Simulation summary

rev-vdW-DF2//r2SCAN+rVV10 predicts that an inhibitor layer of trichloro(propyl)silane (bound by Si(nPr)Cl3 + H* → SiC3H7Cl2* + HCl) on methylated amorphous SiO2 (a model of SiOCH), with 2.8 Si-CH3 and 1.4 OH per nm² (1.45 nm² cell) (remark: r2SCAN+rVV10 missed its lab check on layers' densities and losses; another form might fill its gaps; one patch of a glass that a learned potential made; the slab may have a lower form; this layer may not form) has a saturation coverage θ_sat (filled until no sites remain or further molecules gain over 0.6 eV less than the first) of 0.7 molecules per nm².